At the r2SCAN level, MnGeO (Imm2) shows a Curie Weiss temperature of 76 K. At the r2SCAN level, LaIr3Sn2 (P6/mmm, hexagonal) shows a quadrupole coupling size (Ir) of 161 MHz and a highest NQR line (Ir) of 85.2 MHz. At the r2SCAN with spin–orbit coupling level, Mn2Pt9In (P4/mmm, tetragonal) shows a magnetic anisotropy constant of 0.15 MJ/m³ and a magnetic anisotropy energy of 0.086 meV per magnetic atom. According to r2SCAN, Na2LaCeSn2 (P-6m2, hexagonal) has an energy above hull of 1 meV/atom, a states at Fermi level of 0.11 per eV per atom and an unenhanced Sommerfeld coefficient of 1.62 mJ/(mol K²). At the r2SCAN level, BaIr6Al12 (R-3m) shows a quadrupole coupling size (Ir) of 182 MHz and a highest NQR line (Ir) of 97.8 MHz. According to r2SCAN+U shifted to the HSE06 gap, Ac2CuCoO6 (C2/m) has a direct absorption at 589 nm of 13 per μm and an efficiency of an ideal solar cell 0.5 μm thick by direct absorption of 10.9 %. At the r2SCAN level, Pt6In2B (Fm-3m, cubic) shows a field gradient Vzz (Pt) of -8.68 ×10²¹ V/m² and a field gradient's asymmetry (Pt) of 0.00. According to GW (G₀W₀@r2SCAN), chalcopyrite CuGaS2 (I-42d, tetragonal) has a calculated band gap of 2.2 eV. When it is measured, the band gap is 2.54 eV (chalcopyrite, single crystal, 10 K, A-exciton series limit, E parallel c, exciton reflectivity spectra).